Computed values

* AlGaP₂ [Pmn2₁]: HSE (remark: doubtful: it includes the strain energy of another functional's geometry) ΔE_mix vs. P42/mnm AlP and P42/mnm GaP 2.987 meV per atom